GGA-PBEsol gives BiSbNb2O8 (Cm) (remark: doubtful: the cell and its end members may not have kept one structure) an enthalpy of mixing ΔH_mix from the Cmc21 end members BiNbO4 and SbNbO4 of 6.565 meV/atom.